amorphous HfO2, one Ar atom, at one cell's lowest site, centred 2.24 Å from the nearest atom of the undisturbed glass, closest contact Ar to O 2.58 Å by PBE0-D3(BJ) on r2SCAN+rVV10 geometries (remark: not checked against measurements; a learned potential made the glass) → solution energy (from the free gas, negative if bound) 1.49 eV
interstitial metal atom, Sr, in organosilicate low-k dielectric (SiCOH) with [CH3]/[Si] = 2/3, charge +1, Fermi level at mid-gap, mean over cells' lowest sites by PBEsol on r2SCAN geometries (remark: not checked against measurements; the glass is a bond-switching model) → solution energy (against bulk Sr) -0.26 eV, solution energy (against a free Sr atom) -2.07 eV